Computed values

PET-OMat-S+D3(BJ) (machine-learned potential) run on ScI3 [R-3], +3% biaxial strain in the (0001) plane, other dimensions held finished: energy relative to the unstrained cell = 8.784 meV/atom, mean in-plane stress, positive in tension = 1.130 GPa
SevenNet-l3i5 (machine-learned potential) run on trigonal CaZn7O8 [P3m1, trigonal], +2.25% (10-10) biaxial strain finished: energy relative to the unstrained cell = 5.933 meV/atom, mean in-plane stress, positive in tension = 3.275 GPa